Simulation summary

Calculations on TiPd₄Zn₃ in #229 with r²SCAN yield a density of 9.66 g/cm³, an energy above competing phases of 89 meV/atom, a cohesive energy of 3.71 eV/atom and a states at Fermi level of 0.69 per eV per atom.

With r2SCAN+rVV10, we obtain for CaY₁₄HfON₁₅ in #99 a shear modulus of 128 GPa and a Young's modulus of 308 GPa.

Calculations on SrCu₂Si₂ in #139 with r2SCANh yield a formation energy of -0.36 eV per atom.

Calculations on Zn5Ga3Al2As5S5 in Pmm2 with r²SCAN yield a binding energy of a hydrogen-like donor of 19.01 meV, an orbital radius of a hydrogen-like donor of 36.3 Å and a static permittivity that screens a point charge of 10.4.

Calculations on ordered Mg₀.₂₅Zn₀.₇₅O in #215 (ion: H, by: interstitial, directions: 3) with r2SCAN (on a learned potential's structures, which DFT didn't relax again where its forces were small, with any size correction from that potential's own relaxations) yield a migration barrier for interstitial H in all three directions of 0.71 eV.

With r²SCAN, we obtain for a neutral N vacancy in Ti5Ta3N8 in Im-3m (N-rich) a formation energy of 0.50 eV.

With r²SCAN, we obtain for Zr₂₈Ti₈TlIn₇Pb₆C₂₀Bi₆Te in #8 a volume of 18.9 Å³ per atom.

Calculations on PbBi₂Sc₂SnO₁₂ in #35 with r2SCAN+rVV10 yield a density of 7.37 g/cm³, an energy above competing phases of 23 meV/atom and a cohesive energy of 4.98 eV/atom.